Computed values

BaHOBr in P6$_3$mc was studied in hybrid DFT (HSE06), where its lowest zone-center optical phonon frequency (negative if imaginary) equals 21.99 cm^-1.

ordered Rb$_{0.5}$K$_{1.5}$Se in P$\bar{4}$m2 was studied in DFT-PBEsol, where its ΔE$_f$ equals -1.07 eV per atom.

Within PET-MAD-S 1.6 (machine-learned potential), K$_3$ZnF$_6$ in P$\bar{1}$ ((001) plane strained biaxially by +1.5%) is found to have a strain energy of 0.620 meV atom⁻¹ and an average of the two in-plane principal stresses (tension taken as positive) of 0.312 GPa.

Within rMS-RPBEl, Ga$_2$AlBAs$_4$ in R3m (remark: doubtful: the gap is so narrow that the bands may be inverted) is found to have a conduction-band effective mass of 0.10 m_0.

Within DFT (r2SCAN), CaBi$_2$HfO$_6$ in R3 ((0001) plane strained biaxially by -3.6%) is found to have an average volume per atom of 14.4 A^3/atom.

Within DD-r2SCANH, ordered ZnS$_{0.25}$Se$_{0.75}$ in P$\bar{4}$3m (P = 4 GPa) is found to have a calculated E$_g$ of 3.12 eV.

ZnInF$_5$ in C2/c was studied in DFT-PBEsol, where its bulk modulus B equals 95 GPa.

BaV$_2$F$_6$ in P$\bar{3}$1m was studied in DFT-PBEsol (remark: not the ground state), where its average volume per atom equals 15.9 A^3/atom.